We ran DD-PBE0 on HSE06 geometries on iron substituting for silicon in disilicon dinitride oxide (Cmc21) (defect charge +1, electron spin 3/2, point symmetry ~C1) (remark: the ground state is unsure) and found that its net spin on all the Fe atoms is 3.36 electrons, its net spin on all the N atoms is -0.62 electrons, its net spin on all the O atoms is 0.18 electrons and its net spin on all the Si atoms is 0.08 electrons.

When interstitial Fe in monoclinic HfO2 (P21/c) (charge 0, spin 1, about C1 symmetry) is calculated with DD-PBE0 on HSE06 geometries, the net spin on all the Fe atoms is 2.53 electrons, the net spin on all the Hf atoms is -0.47 electrons and the net spin on all the O atoms is -0.07 electrons.